First-principles data

Crystal	Space group	Theory	Remark	Result
Mg2Zn4S2Te3Se	#5	DFT-LDA	-	hole mass (harmonic mean over directions) 0.292 m_e; energy of mixing from MgZn2SSe2 and MgZn2STe2 in the Imm2 structure -1.09 meV/atom
NaPbCl3	#6	TASK	doubtful	hole mass (harmonic mean over directions) 1.778 m_e